HSE06 with spin-orbit coupling run on NbTe3 [Cmcm, orthorhombic] finished: HSE06 band gap reduction due to spin-orbit coupling = 0.00 eV, E_g (HSE06, no SOC) = 0.00 eV
HSE06 with spin-orbit coupling run on TiTe3 [P21/m] finished: HSE06 band gap reduction due to spin-orbit coupling = 0.00 eV, E_g (HSE06, no SOC) = 0.00 eV
HSE06 with spin-orbit coupling run on ZrTaSb [I4/mmm, tetragonal] finished: HSE06 band gap reduction due to spin-orbit coupling = 0.00 eV
HSE06 with spin-orbit coupling run on AgSn2As3 [Cc] finished: HSE06 band gap reduction due to spin-orbit coupling = 0.00 eV